Formula & Space group & System & Functional & Remark & Result \\
\hline
Zr-Ni-Ag compound Zr$_4$NiAg & P4/mcc & (101) facet, slab thickness = 6.2 Å & WC & doubtful: it includes the strain energy of another functional's geometry & surface energy 1.9 J/m2 \\
Rh-In compound Rh$_7$In & Fm$\bar{3}$m & - & DFT (LDA) & - & density of states within about 0.4 eV of the Fermi level 1.122 states/eV per atom \\
calcium silver rhodium hydride CaAgRhH$_6$ & F$\bar{4}$3m & In$_{Ca}$ center, 1/8 substitution & mBEEF & doubtful: it includes the strain energy of another functional's geometry & substitution energy 4.7 eV \\
Hf6In2N & P-3m1 & - & DFT-PBEsol & - & density of states within about 0.4 eV of the Fermi level 0.860 states/eV per atom \\
Ta-Ag compound TaAg$_3$ & P4/mmm & - & DFT-PBEsol & - & reflectance at 589 nm 58.54 %; extinction coefficient at 589 nm 3.550; refractive index at 193 nm 1.224 \\
Ba3LaO4 & C2/m & neutral N interstitial, 32-atom cell & OFR2 & - & density of states within about 0.4 eV of the Fermi level 0.129 states/eV per atom \\
K3CuC4N4 & R3c & B substituting for C (2-fold site), 1 in 8 & mTASK & - & net spin moment of the cell 1 μB; largest spin moment on one atom 0.300 μB \\
YInGeS$_4$ & P2$_1$ & Zr$_{Y}$ center, 1/4 substitution & HISS & - & theoretical gap between filled and empty levels 1.357 eV; net spin moment of the cell 1 μB; largest spin moment on one atom 0.606 μB \\
gold tin antimonide AuSn$_2$Sb & R$\bar{3}$m & (11$\bar{2}$0) facet, slab thickness = 6.3 Å & r²SCAN+SOC & doubtful: it includes the strain energy of another functional's geometry & surface energy 0.5 J/m2 \\
Cr-Cu-Al compound CrCuAl$_2$ & P4/mmm & Ni$_{Cr}$ center, 1/8 substitution & DFT-PBEsol & - & substitution energy -0.8 eV \\
W-Mo-Pt compound WMo$_8$Pt$_3$ & P2/m & neutral V$_{Pt}$ center (next to 10 Mo and 2 W), 24-atom simulation cell, with respect to the elemental phases & DFT-PBEsol & - & formation energy 4.3 eV \\
TaSi2C3 & Cmc21 & (110) surface, 14.7 Å film & r²SCAN+SOC & - & work function 3.5 eV \\
Ir-Co compound Ir$_2$Co & I4/mmm & - & hybrid DFT (HSE06) & - & theoretical band gap 0.0 eV \\
lanthanum palladium silver germanide La$_2$PdAgGe$_2$ & P$\bar{6}$m2 & - & SevenNet-l3i5 (machine-learned potential) & - & formation energy -0.8 eV/atom \\
TiSnSe$_2$Te$_2$ & P2/m & neutral Sn$_{i}$ center, supercell size: 24 atoms & r²SCAN+D3(BJ) & - & largest shift of a host atom 0.331 Å \\
Co-Ag compound Co$_2$Ag & P$\bar{3}$m1 & (10$\bar{1}$0) facet, slab thickness = 6.8 Å & DFT-PBEsol & - & density of states within about 0.2 eV of the Fermi level 0.948 states/eV per atom; spin polarisation near the Fermi level -63.38 %; largest spin moment on one atom 1.884 μB \\